Calculated properties

* RbLiBe2O3 (Cmcm): r²SCAN+rVV10 total magnetic moment per atom 0.00 μB/atom
* SnCa2SrO (P4/mmm, tetragonal): DFT (r2SCAN) total magnetic moment per atom 0.00 μB/atom
* BiRbClF6 (Pm, monoclinic): DFT (r2SCAN) total magnetic moment per atom 0.00 μB/atom
* Ti2ScCsO6 (C2/m, monoclinic): r²SCAN+rVV10 total magnetic moment per atom 0.00 μB/atom
* wolframite-type VFeO4 (P2/c, monoclinic): r²SCAN+rVV10 total magnetic moment per atom 0.00 μB/atom
* Cs3ICl2 (P4/mmm, tetragonal): r²SCAN+rVV10 total magnetic moment per atom 0.00 μB/atom
* ordered K1.5Na0.5O (Ibam, orthorhombic): DFT-PBE total magnetic moment per atom 0.00 μB/atom
* Cr3Fe2LiO8 (R3m, rhombohedral): r²SCAN+U total magnetic moment per atom 0.00 μB/atom; vs measured: Li0.5FeCr1.5O4 (alloy, spinel): saturation moment per atom 0.0786 μB
* AlCuPt2 (Pmmn, orthorhombic): DFT (r2SCAN) total magnetic moment per atom 0.00 μB/atom
* K4LiMg3H12 (Im-3m): DFT (r2SCAN) total magnetic moment per atom 0.00 μB/atom
* ZnSr2O2Cl2 (I4/mmm, tetragonal): DFT (r2SCAN) total magnetic moment per atom 0.00 μB/atom
* Ta3NiS6 (Cm, monoclinic): DFT (r2SCAN) (remark: the magnetic order is undecided) total magnetic moment per atom 0.17 μB/atom
* Ga3Au3Ca2Ge2 (P-4m2, tetragonal): DFT (r2SCAN) total magnetic moment per atom 0.00 μB/atom
* Gd2NH2 (P-3m1, trigonal): DFT (r2SCAN) total magnetic moment per atom 0.00 μB/atom
* Ba2MnO3(OH) (P21): r²SCAN+rVV10 total magnetic moment per atom 0.50 μB/atom
* GeCl2F2 (P-43m, cubic): r²SCAN+D4 total magnetic moment per atom 0.00 μB/atom